[PET-OMat-S (machine-learned potential)] TiTa2VC3 (space group R3m) (remark: without LO-TO splitting): maximum zone-center phonon frequency (no LO-TO splitting) = 704 cm⁻¹
[LDA] Ir2MgO6 (space group Cmmm): N(E) within ~0.4 eV of EF = 0.505 states/eV per atom
[HSE06] Rb2SnPbAsBi (space group Cm): mean atomic volume = 38.3 Å3/atom
[PBEsol] Cr4Ni3Pd2Pt (space group P4mm) (remark: not the ground state): mean atomic volume = 12.1 Å3/atom
[LDA] FeGaMnW (space group P-43m) (remark: doubtful: it includes the strain energy of another functional's geometry): E − E(F-43m ordering) = 29.02 meV per atom
[BLYP] IrNbO6Pb2 (space group Fm-3m): bulk elastic modulus = 165 GPa
[G0W0+BSE] AlF8Nb (space group Amm2): binding energy of the first direct exciton = 3.025 eV, BSE refractive index at 589 nm = 1.403
[rev-vdW-DF2] Br6PdS2 (space group P-1), at p = 2 GPa: mean atomic volume = 25.5 Å3/atom
[r2SCAN-L] LuSi2 (space group I41/amd) (remark: doubtful: it includes the strain energy of another functional's geometry): E_f = -0.37 eV atom⁻¹
[GLLB-SC] COSe (space group R3m), +3% biaxial strain parallel to (10-10) (remark: doubtful): CBM effective mass = 3.44 mₑ
[LDA] AlAuSe2 (space group I-42d): E_f = -0.45 eV atom⁻¹
[r²SCAN] AgCo7 (space group P-6m2): E_f = 0.19 eV atom⁻¹
[r²SCAN] CuF6GaIn (space group P312): density = 4.852 g/cc, average nearest-neighbor distance = 1.996 angstrom, lattice parameter a = 5.359 angstrom, unit-cell edge length c = 4.982 angstrom, mean distance between the copper site and the 6 closest atoms = 2.145 angstrom
[r²SCAN] GaO3Y (space group R3c): density = 6.095 g/cc, average nearest-neighbor distance = 2.007 angstrom, lattice parameter a = 5.411 angstrom, unit-cell edge length c = 13.32 angstrom, mean distance between the yttrium site and the 6 closest atoms = 2.326 angstrom
[HSE06] Ag7In (space group Fmmm): mean atomic volume = 18.2 Å3/atom
[PET-OMAD-S+D3(BJ) (machine-learned potential)] C12H24As2Te2 (space group P-1): G_VRH = 6.85 GPa, Hill Young's modulus EH = 17.02 GPa, Poisson's ratio (Voigt–Reuss–Hill average) = 0.242
[r2SCAN+rVV10] HfPt2S6 (space group C2/m): theoretical Eg = 1.06 eV
[HSE06] Cs2CoF6 (space group Fm-3m): magnetic moment per atom = 0.11 Bohr magnetons per atom
[PBEsol] CoLaSi2 (space group Cmcm): E_f = -0.80 eV atom⁻¹
[r²SCAN] cubic Hf3N4 (space group I-43d), +3% biaxial strain in the (110) plane: theoretical Eg^dir = 1.326 eV; vs experiment: unstrained Hf3N4 (cubic (c-Hf3N4), I-43d): band gap 1.8 eV
[PBEsol] Au5CoNi2 (space group I4/mmm), on the lattice of Ir5CoNi2 (remark: doubtful): magnetic moment per atom = 0.26 Bohr magnetons per atom
[HSE06] CaIrLaZn (space group Amm2): mean atomic volume = 24.9 Å3/atom
[HSE06] Au6MgTa (space group P4/mmm): E_f = -0.05 eV atom⁻¹
[PBEsol] BCuGeS4 (space group I-4): E_f = -0.41 eV atom⁻¹
[PET-OMat-S (machine-learned potential)] Al5Ni2Ru2Si3 (space group Fmm2): bulk elastic modulus = 134 GPa
[r²SCAN] ZrSeS4 (space group P2/m) (remark: doubtful: it includes the strain energy of another functional's geometry): E_f = -0.69 eV atom⁻¹
[MACE-MPA-0 (machine-learned potential)] AgCuIn5 (space group I4mm): E_f = 0.04 eV atom⁻¹
[GW (G₀W₀@r2SCAN)] MgS2Zr (space group P63/mmc): theoretical Eg = 0.86 eV
[PBEsol] Ta11W (space group Cmmm), biaxially strained by +4.5% in the (001) plane, cell otherwise fixed: N(E) within ~0.4 eV of EF = 1.327 states/eV per atom, elastic strain energy = 93.52 meV per atom, average in-plane stress (tensile positive) = 17.32 GPa
[r²SCAN] SrAuIn (space group Pnma), +0.75% biaxial strain in the (001) plane: longest center-to-vertex distance in the Sr coordination polyhedron = 4.038 angstrom, strain along the (001) plane normal = -0.982 %
[LDA] Xe (space group Fm-3m): mean atomic volume = 49.3 Å3/atom
[vdW-DF3-opt2] GeSi7 (space group R-3m): N(E) within ~0.2 eV of EF = 0.455 states/eV per atom